Calculated properties

NbOI2 (C2), at 600 K / r2SCAN+rVV10 / median group speed of heat-carrying modes in the direction of best heat conduction: 4.1 km s⁻¹ / median relaxation time τ of the heat carriers in the direction of maximum thermal conductivity: 3.1 ps
orthorhombic Ba2ZnAs2 (Cmc21), at T = 600 K / r2SCAN+rVV10 / median group velocity v_g of the heat carriers in the most thermally resistive direction: 1.4 km s⁻¹ / median phonon scattering time for heat-carrying modes in the direction of poorest heat conduction: 7.0 ps
orthorhombic Sr2BiGaS5 (Cmc21), at T = 600 K / r2SCAN+rVV10 / median group velocity v_g of the heat carriers in the most thermally resistive direction: 1.7 km s⁻¹ / median phonon scattering time for heat-carrying modes in the direction of poorest heat conduction: 11 ps
trigonal GeSiAsP (P3m1), at T = 600 K / r2SCAN+rVV10 / median group velocity v_g of the heat carriers in the most thermally resistive direction: 1.6 km s⁻¹ / median phonon scattering time for heat-carrying modes in the direction of poorest heat conduction: 110 ps
beta-zirconium nitride iodide, at T = 600 K / r2SCAN+rVV10 / median group speed of heat-carrying modes in the direction of best heat conduction: 2.2 km s⁻¹ / median relaxation time τ of the heat carriers in the direction of maximum thermal conductivity: 9.6 ps
orthorhombic TlCuZrS3 (Cmcm), at T = 300 K / r2SCAN / median group speed of heat-carrying modes in the direction of best heat conduction: 2.8 km s⁻¹ / median relaxation time τ of the heat carriers in the direction of maximum thermal conductivity: 2.1 ps
monoclinic CaMnSi2O6 (C2/c), at T = 600 K / r2SCAN+U / median group speed of heat-carrying modes in the direction of best heat conduction: 2.7 km s⁻¹ / median relaxation time τ of the heat carriers in the direction of maximum thermal conductivity: 0.70 ps
monoclinic CaAsP (Pm), at T = 600 K / r2SCAN / median group velocity v_g of the heat carriers in the most thermally resistive direction: 2.1 km s⁻¹ / median phonon scattering time for heat-carrying modes in the direction of poorest heat conduction: 7.0 ps